Ba4Ru4As3P (No. 107)
functional: r2SCAN
DOS near E_F (about ±0.4 eV): 0.598 states/eV per atom
modulus of rigidity (Hill average): 18.82 GPa
isotropic Young's modulus in the Voigt–Reuss–Hill (VRH) scheme: 47.66 GPa
ΔH_mix relative to BaRuP (P4/nmm) and BaRuAs (P4/nmm): 0.591 meV per atom
polycrystalline Poisson's ratio ν (Hill average): 0.266

BaPd2P4 (No. 139), O_P defect, substituted fraction x = 1/16
functional: HSE06
DOS near E_F (about ±0.4 eV): 0.171 states/eV per atom

SrIrGe3 (No. 42)
functional: PBEsol
DOS near E_F (about ±0.4 eV): 0.368 states/eV per atom

Ag4GaSn (No. 12), neutral V_Ga defect, 24-atom simulation cell
functional: LDA
DOS near E_F (about ±0.4 eV): 0.307 states/eV per atom